## orthorhombic CdHgSeTe(110) surface [Pmc2<sub>1</sub>, orthorhombic], d<sub>slab</sub> = 7.7 Å
HISS results
ionization energy: 6.03 eV